ScMg2Ga3 (space group P4/mmm) was studied in r2SCAN, where its nearest neighbours (Mg–Ga) equals 2.89 Å and its nearest neighbours (Sc–Ga) equals 2.92 Å. Within r2SCAN, Ba6PdAg2 (space group P21/c) is found to have a nearest neighbours (Ba–Pd) of 3.11 Å and a nearest neighbours (Ba–Ag) of 3.43 Å. LaTc2Si2B (space group P4/mmm) was studied in r2SCAN, where its nearest neighbours (Tc–B) equals 2.12 Å, its nearest neighbours (Tc–Si) equals 2.53 Å and its nearest neighbours (La–B) equals 2.70 Å. Au5ZnAl2 (space group C2/c) was studied in r2SCAN, where its nearest neighbours (Au–Zn) equals 2.52 Å and its nearest neighbours (Au–Al) equals 2.56 Å. Within r2SCAN, Pu2ClF6 (space group Immm, no. 71) is found to have a nearest neighbours (Pu–F) of 2.28 Å and a nearest neighbours (Pu–Cl) of 2.70 Å. Within r2SCAN, Li4AgNp3Se8 (space group R-3m, no. 166) is found to have a nearest neighbours (Li–Se) of 2.82 Å, a nearest neighbours (Np–Se) of 2.86 Å and a nearest neighbours (Ag–Se) of 2.90 Å. Within r²SCAN+rVV10, Fr5TlCl6 (space group C2/m) is found to have a nearest neighbours (Tl–Cl) of 3.27 Å and a nearest neighbours (Fr–Cl) of 3.47 Å. Pd2Au3In (space group Fddd, no. 70) was studied in r2SCAN, where its nearest neighbours (Au–Au) equals 2.86 Å, its nearest neighbours (Pd–Au) equals 2.87 Å and its nearest neighbours (Pd–In) equals 2.87 Å. CaNi4Sn12 (space group Im-3) was studied in r2SCAN, where its nearest neighbours (Ni–Sn) equals 2.54 Å and its nearest neighbours (Ca–Sn) equals 3.45 Å. Na3PmBi2Te6 (space group C2/m, no. 12) was studied in r²SCAN+rVV10, where its nearest neighbours (Bi–Te) equals 3.14 Å, its nearest neighbours (Pm–Te) equals 3.16 Å and its nearest neighbours (Na–Te) equals 3.19 Å. Nb2FeRuAs2 (space group Pm) was studied in r2SCAN, where its nearest neighbours (Nb–Fe) equals 2.42 Å, its nearest neighbours (Fe–As) equals 2.43 Å and its nearest neighbours (Nb–Ru) equals 2.53 Å. Sr4Nb2O9 (space group P1, no. 1) was studied in r2SCAN, where its nearest neighbours (Nb–O) equals 1.85 Å and its nearest neighbours (Sr–O) equals 2.33 Å. CsAg2AuBr8 (space group P-1) was studied in r²SCAN+rVV10, where its nearest neighbours (Br–Br) equals 2.42 Å, its nearest neighbours (Au–Br) equals 2.45 Å, its nearest neighbours (Ag–Br) equals 2.63 Å and its nearest neighbours (Cs–Br) equals 3.74 Å. Within r2SCAN, Pd6CuIn5 (space group Immm, no. 71) is found to have a nearest neighbours (Pd–In) of 2.73 Å and a nearest neighbours (Pd–Cu) of 2.74 Å. CoFe2Se4 (space group Cm, no. 8) was studied in r2SCAN, where its nearest neighbours (Fe–Se) equals 2.40 Å and its nearest neighbours (Co–Se) equals 2.42 Å. Within r2SCAN, Mg2Ni3Si5 (space group Cmc21) is found to have a nearest neighbours (Ni–Si) of 2.26 Å and a nearest neighbours (Mg–Ni) of 2.50 Å. Within r2SCAN, Sr2Ni3AuSb4 (space group P-4m2, no. 115) is found to have a nearest neighbours (Ni–Sb) of 2.53 Å, a nearest neighbours (Au–Sb) of 2.72 Å and a nearest neighbours (Sr–Sb) of 3.41 Å. InGa2I3 (space group I4/mmm) was studied in r²SCAN+rVV10, where its nearest neighbours (Ga–I) equals 3.17 Å and its nearest neighbours (In–I) equals 3.32 Å. Fe4ZnGe (space group C2/m, no. 12) was studied in r2SCAN, where its nearest neighbours (Fe–Fe) equals 2.46 Å, its nearest neighbours (Fe–Ge) equals 2.52 Å and its nearest neighbours (Fe–Zn) equals 2.53 Å. Within r2SCAN, ZrVRh6 (space group P4/mmm, no. 123) is found to have a nearest neighbours (Rh–Rh) of 2.64 Å, a nearest neighbours (V–Rh) of 2.64 Å and a nearest neighbours (Zr–Rh) of 2.72 Å. Cs3Ce2BiSe6 (space group C2/m, no. 12) was studied in r²SCAN+rVV10, where its nearest neighbours (Bi–Se) equals 2.98 Å, its nearest neighbours (Ce–Se) equals 3.00 Å and its nearest neighbours (Cs–Se) equals 3.59 Å. Rh3InGa2 (space group P4/mmm, no. 123) was studied in r2SCAN, where its nearest neighbours (Rh–Ga) equals 2.56 Å and its nearest neighbours (Rh–In) equals 2.83 Å. Within r2SCAN, CaCo2B2 (space group Fddd, no. 70) is found to have a nearest neighbours (Co–B) of 1.96 Å and a nearest neighbours (Ca–B) of 2.81 Å. LuAg2 (space group I4/mmm) was studied in r2SCAN, where its nearest neighbours (Ag–Ag) equals 2.96 Å and its nearest neighbours (Lu–Ag) equals 3.00 Å.